crystal; theory; remark; activation barrier relative to the adsorbed reactant [eV]
SiBr2N(CH3)2* → N(CH3)2* + SiBr2* on the Si-terminated HfSi(210) surface (b < c < a); rev-vdW-DF2; "this method missed its lab check; a bond is so stretched that an adsorbate may be little more than its pieces; the barrier may be far too high, as the path may not begin at the reactant's lowest pose"; 1.16